compound	system	functional	transition-state interatomic distance of the Si–Si bond made in the reaction [Å]	TS distance between the Cl and Si atoms that become bonded [Å]	d(Si–Cl) at the TS (bond cleaved) [Å]	lower bound on the imaginary frequency of the transition state [cm⁻¹]
Si(110) surface with its remaining dangling bonds terminated by H	reaction SiCl4(g) → SiCl3* + Cl* (dissociative adsorption) at two bonded surface atoms (bare Si and bare Si), 1.25 nm² surface cell	r2SCAN+rVV10	3.23	2.40	2.19	122